When Cu₄Mn₁₃Al₁₁Te₃₂ in P3m1 is calculated with r2SCAN+rVV10 (remark: the magnetic order is undecided), the highest magnetic moment on any atom is 4.39 μ_B, the μ_0M_s is 0.09 T, the Fermi-level spin polarization magnitude is 99 % and the energetic preference for ferromagnetism over the lowest-lying alternative ordering is -61 meV per magnetic atom.

When thiospinel CuTi₂S₄ in Fd3̄m is calculated with r2SCAN meta-GGA, the highest magnetic moment on any atom is 0.31 μ_B, the μ_0M_s is 0.07 T, the Fermi-level spin polarization magnitude is 55 % and the energetic preference for ferromagnetism over the lowest-lying alternative ordering is 7 meV per magnetic atom.

When CsV₄S₈ in C2 is calculated with r2SCAN meta-GGA, the highest magnetic moment on any atom is 1.33 μ_B and the μ_0M_s is 0.00 T.

We ran r2SCAN meta-GGA on Ta₅Nb₄Ni₂₈ in P2₁/m (remark: the magnetic order is undecided) and found that its highest magnetic moment on any atom is 0.24 μ_B, its μ_0M_s is 0.01 T, its Fermi-level spin polarization magnitude is 4 % and its energetic preference for ferromagnetism over the lowest-lying alternative ordering is 0.0 meV per magnetic atom.